1. Sr-Ag-Sn-Bi compound Sr$_2$Ag$_4$SnBi$_3$ (space group P$\bar{4}$m2): r2SCAN+rVV10 resistivity times mean free path along worst axis 86.3 ×10⁻¹⁶ Ω m²
2. Ta-Ir-Cu-Ga compound TaIrCuGa (space group F$\bar{4}$3m): DFT (r2SCAN) formation energy -0.38 eV per atom